Calculated properties

| Crystal | Space group | System | Functional | Remark | Result |
|---|---|---|---|---|---|
| monoclinic Ga2O3 | - | magnesium on the gallium site next to carbon on the oxygen site, charge +2, spin 1/2, on the O site with 3 Ga at a mean 1.91 Å and the Ga site with 6 O at a mean 2.00 Å, about C1 symmetry, nucleus: Ga with 4 O at 1.79 to 1.94 Å, 2.67 Å from the atom with the most spin | DD-PBE0 on HSE06 geometries | - | quadrupole coupling eQVzz/h of ⁶⁹Ga 38.4 MHz; net spin on the atom (in its Voronoi cell) 0.008 electrons |
| hafnon (HfSiO4) | - | lanthanum on the hafnium site next to boron on the silicon site, lowest-energy structure taken separately for each charge | HSE06 | the supercell may bias an open shell's anisotropy; not checked against measurements | lowest principal value of the elastic dipole (positive if it expands the crystal) (charge -1, Fermi level at the valence band top) 14.6 eV; middle principal value of the elastic dipole (positive if it expands the crystal) (charge -1, Fermi level at the valence band top) 15.4 eV; highest principal value of the elastic dipole (positive if it expands the crystal) (charge -1, Fermi level at the valence band top) 17.8 eV |
| LiF(100) surface | - | ligand transfer F* + SiCl2(CH3)2 → Cl* + SiFCl(CH3)2, which hands Cl to a top Li atom (originally bonded to 5 F), A = 1.18 nm² per surface cell | r2SCAN+rVV10 | not checked against measurements; the product has a lower form | reaction energy (from the separated reactants to the separated products) 1.51 eV; desorption energy of the gaseous product 1.12 eV |
| Mo-Al compound Mo3Al | No. 223 | dissolved Sc, element-rich limits at μi = μi(pure element) or where a vacancy formation energy reaches zero, other compounds neglected | RPBE on r2SCAN geometries | the same calculation in r2SCAN missed its lab check; this route is in doubt | equilibrium activation energy of diffusion by Mo vacancies, from its most stable site (Mo-rich) 6.02 eV; equilibrium activation energy of diffusion by Mo vacancies, from its most stable site (Al-rich) 5.72 eV |
| (101)-oriented alpha-cristobalite SiO2 with 4.9 Q3 Si-OH surface sites per nm² | - | band of the bend of OH bonded to Ga and Si (one mode per cell) at the reacting site after the step Ga-O-H* + HfCl4 → Ga-O-HfCl3* + HCl (earlier: GaMe3 binds at O-H and loses Me as CH4, then H2O replaces the grafted group's Me with OH, releasing CH4 (twice)), A_cell = 1.6 nm² | rev-vdW-DF2 | not checked against measurements; the product may have lower forms | infrared intensity (per cell, field normal to the surface) 19 km/mol |
| gas-phase oxidative-addition pathway from Pt(PF3)3 + CH4 to PtH(CH3)(PF3)3 | - | - | ωB97X-D3(BJ) | the path may end in a higher isomer of the product | reaction entropy at 298 K and 1 bar -142.2 J/(mol K); zero-point contribution to the reaction enthalpy 2.0 kJ/mol |
| ZB InAs | - | vanadium on the indium site, defect conc. 1E20/cm³, zero charge, 2 unpaired e⁻ | r2SCAN + T-matrix and Boltzmann transport | this method missed its lab check; leaves out scattering by the defect's spin or reorientation; the host's gap nearly or wholly closes in this functional | mean phonon-defect scattering rate (0.5 THz) 0.057 ns⁻¹; mean phonon-defect scattering rate (1 THz) 1.7 ns⁻¹; mean phonon-defect scattering rate (1.5 THz) 17 ns⁻¹; mean phonon-defect scattering rate (2 THz) 58 ns⁻¹ |
| α-AlF3(11-20) | - | reaction AlBr2* + F* + HBr(g) → AlBr3* + HF(g) at a top Al atom (originally bonded to 5 F), A = 1.39 nm² per surface cell | ωB97M-V//r2SCAN+rVV10 | not checked against measurements; a state may be metastable | reaction energy of the ligand's uptake 0.58 eV |
| clean Si(001)-2×1 | - | band of the Si-Si stretch of SiH bonded to two Cl and Si (mixed with the symmetric Si-Cl stretch of Cl bonded to Si; motion of the slab's own bonds; one mode per cell) at the reacting site after the step SiH2Cl2(g) → SiHCl2* + H* (at the two atoms of one dimer (bare Si and bare Si)), 2.4 nm² cell | r2SCAN+rVV10 | the product may have lower forms | harmonic wavenumber 450 cm-1 |
| aqueous cleavage of the Si-Si bond of Si(OH)3-SiH2PH2 (a cluster model of phosphorus-doped silicon) by water | - | associative mechanism, in pure water, 3 extra water molecules treated explicitly | ωB97M-V/C-PCM//B3LYP-D4 | this method missed its lab check; the change with temperature is unreliable | log10 of the Eyring rate per bond in s⁻¹ (80 °C, in pure water) -3.4; log10 of the Eyring rate per bond in s⁻¹ (160 °C, in pure water) -2.1 |
| amorphous indium zinc oxide with an atomic In:Zn ratio of 2:1 | - | O atom (bonded to 4 In at 2.15 to 2.28 Å), melt-quench model no. 7, without defects | LAK on r2SCAN geometries | such values missed their lab check; a learned potential made the glass | quadrupole coupling C_Q of ¹⁷O 2.18 MHz |
| hydroxyl-covered monoclinic HfO2(001) with a bridging OH density of 7.6 × 10¹⁴ cm⁻² | - | C atom (bonded to O and 2 C) of intact adsorbed hexafluoroacetylacetone (enol), surface concentration Γ = 0.95 nm⁻² | HSE06 ΔSCF on r2SCAN+rVV10 geometries | not checked against measurements; at best metastable, as a reacted form is lower | core-level C 1s binding-energy shift (relative to C bonded to O and 2 C in gaseous Hhfac, 1.31, 1.36 and 1.52 Å from its heavy neighbours) -2.50 eV |
| formation of Al(CH3)2* and H* from AlH(CH3)2* on the Al/Ir-terminated IrAl(110) slab with F preadsorbed at an areal density of 9.8 nm⁻² | - | lateral cell area: 1.02 nm² | harmonic transition-state theory on rev-vdW-DF2 | this method missed its lab check on clean surfaces' barriers; the layer has a lower arrangement that the search missed; the saddle has no imaginary mode on a rigid slab; the surface itself rearranges; the layer rearranges into a higher form than its reference, and a lower one may exist; the search may have missed a lower arrangement of the layer; may include a further rebuilding of the surface | log10 of the reaction probability per collision from the gas (300 °C, if the layer doesn't block it) 0.0 |
| the aqueous cleavage of the Ta-O bond of TaO(OH)2-OTaO(OH)2 (a cluster model of Ta2O5) by water | - | 2 further explicit waters, in pure water, hydrolysis | LC-ωPBE-D3(BJ)/SMD//B3LYP-D4 | this method missed its lab check; includes the metal's uptake of water; the metal may hold too few waters; forms with a further bridge, which can be much lower, were left out | Gibbs energy of the reactant complex relative to the separated reactants (25 °C) -67.6 kJ/mol; Gibbs energy of the product complex relative to the separated reactants (25 °C) -13.6 kJ/mol |
| wurtzite AlN | P63mc | Si on Al's site next to Ti on Al's site, charge +1, spin 1/2, about C1 symmetry, nucleus: Al with 4 N at 1.88 to 1.89 Å, 3.14 Å from the atom with the most spin | r2SCAN on HSE06 geometries | - | quadrupole coupling eQVzz/h of ²⁷Al -1.78 MHz; net spin on the atom (in its Voronoi cell) 0.003 electrons |
| Rh_i in amorphous Sc2O3 | - | defect charge 0, energetically preferred site of each cell, arithmetic mean over cells | PBEsol on r2SCAN geometries | not checked against measurements; a learned potential made the glass; the glass settled further in some cells | solution energy (against bulk Rh) 2.66 eV; solution energy (against a free Rh atom) -4.01 eV |
| adsorbed CH3CCH on Al-terminated Ni2Al3(10-11) | - | - | rev-vdW-DF2 | this method missed its lab check | adsorption energy (negative if bound) -2.66 eV; formation energy (against CH4(g) and H2(g)) 2.17 eV |
| melt-quenched amorphous InGaZnO4 (quench rate 3 K/ps) | - | In atom (neighbours O at 2.07, 2.11, 2.13, 2.20, 2.39 and 2.40 Å; nearest metal Zn at 2.84 Å; 5.5 Å from the defect) at an O vacancy with one H 2.8 Å away (charge 0; as H on metal; the missing O was bonded to 1 Ga and 3 Zn; the metals nearest to the vacant site are Zn at 1.9 Å, In at 2.2 Å, Zn at 2.6 Å, Zn at 2.7 Å and Zn at 3.1 Å) | r²SCAN | not checked against measurements; a learned potential made the glass; it may ionize in a larger cell; this method's Ga and In couplings were 30 to 70% too small in two measured radicals; the isotropic part lacks core polarization; this form is never the stable one in HSE06 | isotropic ¹¹⁵In hyperfine coupling 74.0 MHz; principal ¹¹⁵In hyperfine value (smallest in size) 72.3 MHz; principal ¹¹⁵In hyperfine value (middle in size) 72.4 MHz; principal ¹¹⁵In hyperfine value (largest in size) 77.5 MHz |
| bare monoclinic ZrO2(-111) | - | surface Zr atom (bonded to 6 O, and to C of the adsorbate; 1.4 Å below the adsorbate-free surface's top heavy atom) beside intact adsorbed GaMe3, coverage 0.75 per nm² | HSE06 ΔSCF on r2SCAN+rVV10 geometries | its lab check passed, but had no case like this; its calibration, in a metal, may not carry over; less sure for a transition metal in a compound | core-level Zr 3d5/2 binding energy (from the vacuum level of the adsorbate-free surface, calibrated to one measured line) 186.98 eV |
| product complex of the gas-phase protolysis Rh(hfac)(CO)2 + HI → RhI(CO)2 + Hhfac | - | singlet; Hhfac: hexafluoroacetylacetone (enol), hfac: hexafluoroacetylacetonate | PBE0-D3(BJ)//ωB97X-D3(BJ) | not checked against measurements | enthalpy at 298 K relative to the separated reactants -37.7 kJ/mol |
| CuI(110) surface | - | reaction Cu* + I* + PMe3(g) → Cu vacancy + CuI(PMe3)(g) at a top Cu atom (originally bonded to 3 I), A = 1.52 nm² per surface cell | rev-vdW-DF2//r2SCAN+rVV10 | not checked against measurements; includes a rearrangement of the surface; the vacancy's form may be peculiar to r2SCAN+rVV10 | overall reaction energy per atom removed 0.97 eV |
| SiMe4 adsorbed on bare Pt(111) | - | coverage 0.94 per nm², intact | r2SCAN+rVV10 | - | shortest bond from adsorbate H to surface Pt 2.27 Å; largest change in C-H bond length on adsorption 0.018 Å |
| Al2SiO5 on GaN(0001) | - | Ga atom (bonded to 1 H at 1.83 Å and 4 N at 1.96 to 2.02 Å; bonded to the added H; 4.2 Å into the GaN from the interface at the N face (000-1) of GaN) at interstitial H (charge -1; 4.9 Å into the GaN from the interface at the N face (000-1) of GaN) in a stack | r2SCAN ΔSCF on HSE06 geometries | atoms' shifts narrowly missed their lab check; one small model of the interface | core-level Ga 2p binding-energy shift (relative to the mean line inside the GaN without the defect) -0.64 eV |
| gaseous La(NH2)2 | - | name: diamidolanthanum | G0W0@ωB97X-D3(BJ)//ωB97X-D3(BJ) | not checked against measurements | binding energy of occupied level 1 (counted from the highest, with levels of like energy grouped) 5.1 eV; binding energy of occupied level 2 (counted from the highest, with levels of like energy grouped) 8.8 eV; binding energy of occupied level 3 (counted from the highest, with levels of like energy grouped) 9.1 eV; binding energy of occupied level 4 (counted from the highest, with levels of like energy grouped) 11.4 eV; binding energy of occupied level 5 (counted from the highest, with levels of like energy grouped) 11.6 eV; binding energy of occupied level 6 (counted from the highest, with levels of like energy grouped) 15.2 eV |